{"formula": "Sc2InAl3N6", "sg": "Cm", "case": "neutral In-on-Al antisite (site 2 of 3), 36-atom cell, from the pure elements", "xc": "DFT-PBEsol", "ΔE_f [eV]": 3.49}
{"formula": "Ru3Rh", "sg": "P-6m2", "case": "neutral V_Rh, supercell size: 36 atoms, chemical potential limit: Ru-rich", "xc": "DFT-PBE", "ΔE_f [eV]": 2.33}
{"formula": "GeSb2Te4", "sg": "R3m", "case": "neutral V_Sb (site 2 of 2), relative to the pure elements, supercell of 28 atoms", "xc": "rev-vdW-DF2", "ΔE_f [eV]": 0.95}
{"formula": "Mg3SSeTe", "sg": "P3m1", "case": "neutral V_Te, relative to the pure elements, supercell of 54 atoms", "xc": "PET-OMat-S+D3(BJ) (machine-learned potential)", "ΔE_f [eV]": 2.62}
{"formula": "Cd2HfZrO6", "sg": "R3", "case": "neutral V_O (4-fold site), relative to the pure elements, supercell of 30 atoms", "xc": "DFT-PBE", "ΔE_f [eV]": 3.22}
{"formula": "WMoS3Te", "sg": "P3m1", "case": "neutral S_Te, relative to the pure elements, supercell of 24 atoms", "xc": "r²SCAN+rVV10", "remark": "doubtful: it includes the strain energy of another functional's geometry", "ΔE_f [eV]": -1.67}
{"formula": "kesterite Cu2ZnSnS4", "case": "neutral V_Cu (site 2 of 2), relative to the pure elements, supercell of 32 atoms", "xc": "DFT-PBE", "remark": "doubtful: it includes the strain energy of another functional's geometry", "ΔE_f [eV]": 0.54}
{"formula": "CoNiSi4", "sg": "P4/mmm", "case": "neutral V_Si, relative to the pure elements, supercell of 24 atoms", "xc": "DFT-PBEsol", "ΔE_f [eV]": 2.43}
{"formula": "H4CdZnO4", "sg": "P2/m", "case": "neutral V_H (site 2 of 2), relative to the pure elements, supercell of 30 atoms", "xc": "MACE-MPA-0+D3(BJ) (machine-learned potential)", "ΔE_f [eV]": 1.84}
{"formula": "BAlAs2", "sg": "P-4m2", "case": "neutral Al_B, relative to the pure elements, supercell of 32 atoms", "xc": "DFT-PBE", "ΔE_f [eV]": -1.58}
{"formula": "L12 LuPd3", "case": "neutral Lu_Pd, supercell size: 32 atoms, chemical potential limit: Lu-rich", "xc": "DFT-PBEsol", "remark": "doubtful", "ΔE_f [eV]": -1.50}
{"formula": "SnPbTe2", "sg": "P4/nmm", "case": "neutral Pb_Te (next to 5 Pb and 1 Sn), relative to the pure elements, supercell of 32 atoms", "xc": "DFT-r2SCAN", "remark": "doubtful: it includes the strain energy of another functional's geometry", "ΔE_f [eV]": 2.16}
{"formula": "Ga2Al2GeO8", "sg": "C2/m", "case": "neutral O vacancy (next to 1 Al and 2 Ga), 39-atom cell, from the pure elements", "xc": "DFT (LDA)", "remark": "doubtful: it includes the strain energy of another functional's geometry", "ΔE_f [eV]": 4.57}
{"formula": "Sc5GaN6", "sg": "P-3m1", "case": "neutral V_Sc (site 3 of 3), relative to the pure elements, supercell of 48 atoms", "xc": "DFT-PBEsol", "remark": "doubtful", "ΔE_f [eV]": 9.88}
{"formula": "InAl4N5", "sg": "R3m", "case": "neutral V_In, relative to the pure elements, supercell of 40 atoms", "xc": "MACE-MPA-0 (machine-learned potential)", "ΔE_f [eV]": 4.68}
{"formula": "PbAl2SnO6", "sg": "R3", "case": "neutral Sn vacancy, 40-atom cell, from the pure elements", "xc": "r²SCAN+rVV10", "remark": "doubtful: it includes the strain energy of another functional's geometry", "ΔE_f [eV]": 5.99}